bare amorphous InGaZnO4, In atom (bonded to 3 Cl, and to 2 O of the surface) of intact adsorbed InCl3, coverage 0.86 per nm² by r²SCAN ΔSCF on r²SCAN+rVV10 geometries (remark: its lab check passed, but had no case like this; one small patch, and a learned potential made the glass) => core-level In 3d5/2 binding-energy shift (relative to the substrate's own line) 0.83 eV, initial-state part of the In 3d5/2 shift (relative to the substrate's own line) 0.72 eV, final-state (screening) part of the In 3d5/2 shift (relative to the substrate's own line) 0.11 eV